Computed values

formula  symmetry  case  method  result
Fr2PdF5  P4/mmm  +0.5% biaxial strain in the (001) plane  PBEsol  cell volume per atom 23 Å3/atom
orthorhombic barium calcium ruthenium oxide BaCaRu2O6  Pmn2_1  at 2.5 GPa  MACE-MPA-0 (machine-learned potential)  cell volume per atom 12 Å3/atom
rhombohedral CS14  R-3m  -  HSE06+D3  computed smallest direct gap 3.776 eV; harmonic average of the effective mass of holes over crystal directions 2.893 m_e
tetragonal lanthanum copper fluoride LaCuF4  P4/mmm  -  PBEsol  minimum optical phonon frequency ω_min at the Γ point (imaginary modes negative) -96.92 cm^-1